Simulation summary

## bare TiN(100), reaction C6H5S* + H2 → PhSH + H* at a full inhibitor layer of benzenethiol (bound by PhSH → C6H5S* + ½ H2; 2.8 per nm²), 1.78 nm² cell, gas at 10 Pa
transition-state theory on r2SCAN+rVV10 results
remark: this method missed its lab check on layers' densities and losses
Arrhenius activation energy of the reaction from the adsorbed state (250 °C): 0.91 eV
log10 of the prefactor of the reaction from the adsorbed state in s⁻¹ (250 °C): 12.7
log10 of the rate constant of the reaction from the adsorbed state in s⁻¹ (250 °C): 3.9
log10 of the reverse rate constant in s⁻¹ (250 °C): 12.3
log10 of the reaction probability per collision (250 °C): -18.6